DFT results

monoclinic zirconium titanate(001) surface (P2/c, No. 13), 7.7 Å slab | GGA-PBE | ionization potential: 6.20 eV
monoclinic CoPdNi2(010) surface (C2/m, No. 12), 6.5 Å slab | GGA-PBE | mean distance to the nearest neighbour: 2.433 Å | distance between the film's outermost nuclei: 5.310 Å | shortest distance between two atoms: 2.399 Å
TiSn2S6 (P-3m1), V substituting for Ti, 1 in 4 | PBE+D3(BJ) | largest spin moment on one atom: 1.016 μB
cubic Mn3Ge(111) surface (Pm-3m, No. 221), 6.2 Å slab | GGA-PBEsol | mean distance to the nearest neighbour: 2.473 Å | distance between the film's outermost nuclei: 4.428 Å | shortest distance between two atoms: 2.455 Å
α-gallium(III) nitride, neutral N-on-Ga antisite defect, supercell size: 36 atoms | GGA-PBEsol | mean outward shift of the defect site's first shell of neighbours: 0.035 Å | largest shift of a host atom: 0.221 Å
orthorhombic InGaAsSb (Pmm2, No. 25) | GGA-PBEsol | lattice constant a: 4.276 Å | lattice constant b: 4.319 Å | lattice constant c: 6.139 Å
Ge8S2Te5Se, 2D sheet | GGA-PBEsol | energy of mixing from Ge4SSe3 and Ge4STe3 as such sheets: 7.613 meV/atom
SnGe (P-3m1), (10-10) surface, 11.1 Å film, hydrogen-capped | r2SCAN+D3(BJ) (remark: doubtful) | density of states within about 0.2 eV of the Fermi level: 0.051 states/eV per atom
Bi2Sb4Se2Te7 (Cm), I substituting for Te (site 6 of 7), 7.14% I | GGA-PBEsol | lattice constant a: 22.20 Å | lattice constant b: 4.279 Å | lattice constant c: 10.30 Å | mean distance from the doped site to its 3 nearest neighbours: 3.210 Å | change in volume per atom: 1.992 %
orthorhombic PdZnAl4 (I222, No. 23), substitutional Mg impurity at the Zn site, -1.2% (100) epitaxial strain, dopant fraction 1/4 | GGA-PBE | lattice constant a: 4.961 Å | lattice constant b: 6.162 Å | lattice constant c: 6.373 Å | mean distance from the doped site to its 10 nearest neighbours: 2.705 Å | change in volume per atom: 1.205 %
tetragonal WMoO6 (P4mm, No. 99), neutral vacant O site (next to 1 Mo), 32 atoms per supercell, pure elements as reference | GGA-PBEsol | formation energy: 2.91 eV
antifluorite potassium hexachloroplatinate(IV) (Fm-3m, No. 225) | HSE06@PBE | calculated band gap: 3.18 eV
ZnAlInSe4 (I-4) | PET-OMat-S+D3(BJ) (machine-learned potential) | bulk modulus: 39 GPa
AgSn2 (Fm-3m), (111) surface, 3.9 Å film | optB86b-vdW (remark: doubtful: it includes the strain energy of another functional's geometry) | surface energy: 0.55 J/m²
Zn6Se3TeS2 (P2), P substituting for Se (site 1 of 2), 1 in 6 | r²SCAN | lattice constant a: 6.904 Å | lattice constant b: 3.841 Å | lattice constant c: 9.136 Å | mean distance from the doped site to its 4 nearest neighbours: 2.348 Å | change in volume per atom: -1.411 %
Ti (P6/mmm), (0001) surface, 15.8 Å film | GGA-PBE (remark: doubtful: it includes the strain energy of another functional's geometry) | surface energy: 2.51 J/m² [experimental value: Ti (P63/mmc): mean surface energy 1.7 J/m²]
tetragonal CaAg2P2(100) surface (I4/mmm, No. 139), 8.4 Å slab | SevenNet-l3i5 (machine-learned potential) | surface energy: 0.61 J/m²
C54-titanium disilicide, neutral vacant Ti site, 36-atom supercell, Ti-rich conditions | GGA-PBEsol | formation energy: 4.11 eV
monoclinic In3GaN4 (Pm, No. 6) | PBE+D3(BJ) | calculated gap between filled and empty levels: 0.000 eV
trigonal Al2GaN3 (P3m1, No. 156), substitutional Cd impurity at the Al site (site 1 of 4), 1-in-16 replacement | r²SCAN | net spin moment of the cell: 1 μB | largest spin moment on one atom: 0.225 μB
Sr2PdO3 (Immm), (100) surface, 3.6 Å film | r²SCAN | ionization potential: 1.67 eV
WC-type niobium mononitride (P-6m2, No. 187), substitutional O impurity at the N site, 1-in-18 replacement | MACE-MPA-0 (machine-learned potential) | substitution energy: -0.68 eV
trigonal Cd2PI (P3m1, No. 156) | GGA-PBEsol | elastic constant C44: 2.13 GPa
orthorhombic Mn4Pt5Ni7 (Cmm2, No. 35) | GGA-PBEsol | density of states within about 0.4 eV of the Fermi level: 0.948 states/eV per atom | spin polarisation near the Fermi level: 17.42 % | largest spin moment on one atom: 3.252 μB
monoclinic AlGaAs2 (Cm, No. 8), neutral vacant As site (site 1 of 4), 36 atoms per supercell, pure elements as reference | optB88-vdW (remark: doubtful: it includes the strain energy of another functional's geometry) | formation energy: 2.96 eV
orthorhombic BaSrZrSnO6 (Pmmm, No. 47) | MACE-MPA-0+D3(BJ) (machine-learned potential) | volume: 14.4 Å³ per atom
monoclinic Ti4C3 (C2/m, No. 12), +3% biaxial strain in the (10-10) plane | GGA-PBE | density of states within about 0.4 eV of the Fermi level: 0.645 states/eV per atom
Na2Li4CdCl8 (I4/mmm), neutral F interstitial, 30-atom cell, from the pure elements | GGA-PBE | formation energy: -0.90 eV
tetragonal HfZrGe2O8 (I-4m2, No. 119) | MACE-MPA-0 (machine-learned potential) | volume: 12.0 Å³ per atom
triclinic TiNbCN (P-1, No. 2), neutral N-on-C antisite defect, 32 atoms per supercell, pure elements as reference | PET-MAD-S 1.6 (machine-learned potential) | formation energy: -1.35 eV
monoclinic TaNbO5 (Cm, No. 8) | HSE03 | calculated band gap: 3.25 eV
rhombohedral GST124 (R3m, No. 160), 2D sheet, 1-layer | optB88-vdW (remark: doubtful) | ionization potential: 5.43 eV